DFT results

At the HSE12+SOC level, Cu1 Ga2 Zn1 (space group No. 63) (-1% biaxial strain in the (010) plane) shows a DOS within ~0.2 eV of E$_{F}$ of 0.229 states/eV per atom, an E$_{strain}$ of 1.895 meV per atom and an average in-plane stress (σ$_{xx}$ + σ$_{yy}$)/2 (tensile > 0) of -1.622 GPa.